{"formula": "monoclinic HfO2", "case": "N–N complex (N_i–N_i), defect charge +4, local symmetry Ci", "xc": "PBEsol at r2SCAN's lattice", "d_avg(N–O) for the second of two defect N atoms (2 O neighbors) [angstrom]": 1.411, "⟨d(N–O)⟩ over 2 O neighbors of one of the defect's two N atoms [angstrom]": 1.411}